## InGaZnO4 in a low-density amorphous state at 5.24 g/cm³, Zn atom (bonded to 4 O at 1.93 to 2.11 Å), non-defective cell, melt-quench realization 8
HSE06 on r²SCAN geometries results
remark: such values missed their lab check; a learned potential made the glass
⁶⁷Zn NMR quadrupolar coupling parameter C_Q: 18.4 MHz

## low quartz (SiO2), pair made of a P-for-Si substitution and a F-for-O substitution (P_Si–F_O), charge -1, spin 1/2, about C1 symmetry, nucleus: F with 1 Si at 1.69 Å, part of the defect, 2.64 Å from the atom with the most spin
HSE06 results
remark: this charge is never the stable one; in a test radical the isotropic part was over 25% off the all-electron value
smallest-magnitude principal value of the ¹⁹F hyperfine tensor: 81.3 MHz
¹⁹F principal hyperfine coupling constant (intermediate in magnitude): 88.4 MHz
principal fluorine-19 hyperfine coupling of greatest magnitude: 282 MHz
core-polarisation correction to a_iso(¹⁹F): -39.7 MHz

## V_O + S near the interface of a-Al2O3 on a-InGa3Zn2O8, 0.7 Å into the a-Al2O3 from interface 1
HSE06 results
remark: one site in one model; not checked against measurements
dissociation energy for release of a free S atom, defect charge q = 0 in both initial and final states: 5.26 eV

## Si, pair made of the Cr interstitial and substitutional Al (Cr_i–Al_Si), charge +1, spin 2, about Cs symmetry, nucleus: Si with 3 Si at 2.34 to 2.39 Å, 1 Al at 2.47 Å and 1 Cr at 2.75 Å, 2.75 Å from the atom with the most spin
DD-PBE0 on HSE06 geometries results
remark: the isotropic part lacks core polarization
isotropic hyperfine constant a(²⁹Si): -2.52 MHz
²⁹Si anisotropic hyperfine parameter b (with A∥ = a + 2b): -2.34 MHz